Q: What does r²SCAN give for Zr2TiPd3 [Cmmm, orthorhombic]?
A: The ε″ (interband, 0.5 eV) is 83, the ε″ (interband, 0.75 eV) is 62, the ε″ (interband, 1 eV) is 46, the ε″ (interband, 1.25 eV) is 31, the ε″ (interband, 1.5 eV) is 23 and the ε″ (interband, 2 eV) is 14.

Task: estimate the r²SCAN result for MgIrAs [Pnma, orthorhombic].
Answer: Ir 5d partial density of states at the Fermi level per eV per Ir atom 0.46, As 4s partial density of states at the Fermi level per eV per As atom 0.072 and As 4p partial density of states at the Fermi level per eV per As atom 0.28

Task: estimate the r²SCAN result for Y2Ag3ScS6 [C2/m, monoclinic].
Answer: hole effective mass at 24 degrees from the crystallographic c direction 0.35 m_0, m_h* (∥ b) 0.93 m_0 and effective mass of holes in a direction inclined at 6° to [101] 1.8 m_0

Q: What does r²SCAN give for Zr6P2S [C2/m, monoclinic]?
A: The CIE L* is 76, the CIELAB a* is 1, the b* is 2 and the chroma C* is 2.

Q: What does r²SCAN give for CaRh3SnSi [P-6m2, hexagonal]?
A: The shortest Rh–Si bond length is 2.44 Å, the shortest Rh–Sn bond length is 2.58 Å and the shortest Ca–Sn bond length is 3.33 Å.

Task: estimate the HSE06 result for NaPaBr4 [C2/m, monoclinic].
Answer: calculated band gap E_g 1.10 eV

Task: estimate the r2SCAN+U result for hexagonal TlNiF3.
Answer: Pugh's ratio B/G 2.39, longitudinal wave velocity 3.94 km s⁻¹, speed of sound (transverse waves) 2.04 km s⁻¹, average elastic wave velocity v_m 2.28 km s⁻¹, Debye temperature T_D 281 K and glass limit of κ_lat 0.76 W/mK

Q: What does r²SCAN give for BaNb(BO3)2 [R-3, rhombohedral]?
A: The conduction-band density-of-states effective mass is 2.7 m_0, the effective density of states in the conduction band at 300 K is 1.1e+20 cm^-3, the energy separation to the next conduction band of the same spin is 0.11 eV, the m_h* is 5.2 m_0, the density of states effective mass of holes is 7.6 m_0 and the valence band effective density of states N_v at 300 K is 5.3e+20 cm^-3.